Calculated properties

crystal; space group; case; method; remark; E_surf [J m-2]
CNTh2(1 1 0); P4/mmm, tetragonal; -; r²SCAN; -; 1.0
Bi4HfTi4(3 1 0); I4/m, tetragonal; -; r²SCAN; -; 0.6
double perovskite Ca2IrMgO6(0 0 1); -; -; r²SCAN; may be polar; 1.4
Zr2TcCo; Fm-3m; (331) surface; r²SCAN; -; 2.4
OTi3Zn(0 1 1); Cmcm, orthorhombic; -; r²SCAN; -; 2.1
Ti2Mn4Al3; P-3m1; (02-23) surface; r²SCAN; -; 1.7
Mg2N4SiSn(1 1 0); I-42m, tetragonal; -; r²SCAN; may be polar; 2.3
AlTaZn(1 0 1); Cmcm, orthorhombic; -; r²SCAN; -; 2.3